First-principles data

Crystal	Space group	Functional	Result
iron palladium (FePd)	R-3m, no. 166	SevenNet-l3i5 (machine-learned potential)	elastic constant C44 39.58 GPa
ordered InAs$_{0.2}$Sb$_{0.8}$	I-4m2, no. 119	PET-MAD-S 1.6 (machine-learned potential)	elastic constant C44 29.68 GPa; Poisson's ratio (Hill average) 0.291; Vickers hardness (empirical estimate) 3.353 GPa; longitudinal speed of sound in a polycrystal 3.664 km/s; transverse speed of sound in a polycrystal 1.988 km/s; elastic Debye temperature 204.7 K
Pb$_{3}$CaI$_{8}$	P-3m1, no. 164	PET-MAD-S 1.6+D3(BJ) (machine-learned potential)	elastic constant C44 4.91 GPa; highest zone-centre vibration of the computed cell 177.7 cm⁻¹; energy of mixing from PbI2 and CaI2 in the P-3m1 structure -3.463 meV/atom; Poisson's ratio (Hill average) 0.288
Zn$_{5}$SSe$_{2}$Te$_{2}$	R3m, no. 160	Stillinger-Weber (force field)	elastic constant C44 28.39 GPa